DFT-PBEsol run on a-SiO2 (4.1 OH/nm²), band of the antisymmetric Si-O stretch of OH bonded to Si (mixed with the bend of OH bonded to Si; one mode per cell) at the reacting site before the step O-H* + HfCl4 → O-HfCl3* + HCl, computational cell 1.5 nm² in area (remark: not checked against measurements; one small patch, and a learned potential made the glass) finished: per-cell infrared absorption intensity for light polarized normal to the surface = 1.9 km/mol
hybrid DFT (HSE06) run on Si-I, complex formed by the F interstitial and Pt on a lattice site, spin magnetic moments of 0 and 1 μB in charge states +1 and 0, respectively, metastable in charge state 0 (remark: it has rearranged away from the named sites; such barriers missed their lab check, and real ones can be far lower) finished: Marcus barrier for conduction-band electron capture by the +1 charge state = 0.11 eV, Marcus barrier for valence-band hole capture by the 0 charge state = 1.88 eV
harmonic transition-state theory on rev-vdW-DF2 run on H-elimination step cyclo[C(CHO)CHCHCHCH]* → cyclo[C(CO)CHCHCHCH]* + H* on an Ir(100) slab (remark: this method missed its lab check on barriers) finished: log10 k_fwd (s⁻¹) at 200 °C = 7.3, log10 k_fwd (s⁻¹) at 300 °C = 8.3, log10 k_fwd (s⁻¹) at 400 °C = 9.0, log10 of the reverse rate coefficient in s⁻¹ per surface site at 300 °C, for unit coverages of the reacting species = 5.1
ωB97M-V//r²SCAN+rVV10 run on WF6 on the AlN(10-10) surface, terminated by F on the outermost Al and H on the outermost N, one per atom, molecularly adsorbed at 1.08 per nm² (remark: not checked against measurements) finished: ΔE_ads (negative means binding) = -0.45 eV
DFT (r2SCAN) run on O vacancy with 2 added F atoms near the amorphous La2O3/amorphous SiO2 interface, a-La2O3 side of interface 1, d = 0.5 Å (remark: one site in one model; shallow levels aren't counted) finished: stable charge state at the VBM of amorphous La2O3 = 0.00 e, most stable charge state when E_F lies at the CBM of a-La2O3 = -2 e
HSE06 on r²SCAN geometries run on a-InGaO (In:Ga = 1:2), O atom (bonded to 1 In and 1 Ga; 2.58 Å from the defect) at interstitial H (charge -1; as H on metal; nearest metals In at 1.9 Å, In at 2.0 Å, Ga at 3.2 Å, Ga at 3.2 Å and In at 3.5 Å) (remark: such values missed their lab check; a learned potential made the glass; usually not the lowest form at this charge; includes a lasting rearrangement of the glass) finished: electric quadrupole coupling constant C_Q of the O-17 nucleus = -6.52 MHz
PBEsol on HSE06 geometries run on zinc-blende GaP, complex formed by a P vacancy defect and substitutional N on the P site, charge 0, spin 1/2, about C1 symmetry, nucleus: Ga with 1 N at 2.06 Å and 2 P at 2.44 to 2.45 Å, with the most spin (remark: this charge is never the stable one) finished: spin-up minus spin-down electron count in the atom's Voronoi cell = 0.344 electrons
DFT (r2SCAN) run on ZrSiO4 (I41/amd), Ni interstitial, in the most stable geometry along its diffusion pathway (remark: not checked against measurements) finished: relaxation volume in charge state +2 with the Fermi level at the valence band maximum = 7.6 Å3, relaxation volume in charge state +2 with the Fermi level at the conduction band minimum = 16.4 Å3